DFT results

At the DFT-LDA level, the (110) surface of TaRu3Ge2 in P4/mmm (8.5 Å film) shows a work function of 4.82 eV.
At the GGA-PBEsol level, the (111) surface of magnesium scandium nitride (Mg$_2$Sc$_6$N) in #225 (20.9 Å thick layer) shows a surface energy of 1.26 J/m².
According to r2SCAN+rVV10, nickel phosphide (Ni$_8$P) in #139 has a density of states within about 0.4 eV of the Fermi level of 0.978 states/eV per atom, a spin polarisation near the Fermi level of -53.31 % and a largest spin moment on one atom of 0.598 μB.
At the MEAM (force field) level, Fe$_{10}$CoNi intermetallic in #2 shows a transverse speed of sound in a polycrystal of 3.081 km/s and an elastic Debye temperature of 452.4 K.
According to PET-OMAD-S (machine-learned potential), a neutral vanadium-on-Ru antisite defect in TiV$_2$Ru intermetallic in #216 (relative to the pure elements, supercell of 32 atoms) has a defect formation energy of 0.98 eV.
At the r²SCAN level, a neutral N vacancy (next to 1 Al and 5 Sc) in YSc4AlN6 in Pm (24-atom cell) shows a calculated widest gap near the Fermi level of 0.621 eV and a calculated gap between filled and empty levels of 0.000 eV.
According to HSEsol, the (010) surface of HgZnS2 in Pmc21 (20.7 Å film) has an ionization potential of 6.31 eV.
At the HSE level, In on the Cd site (site 1 of 3) in ordered Cd$_{0.6}$Zn$_{0.4}$S$_{0.8}$Te$_{0.2}$ in #5 (1/9 substitution) shows a calculated widest gap near the Fermi level of 1.064 eV and a calculated gap between filled and empty levels of 0.000 eV.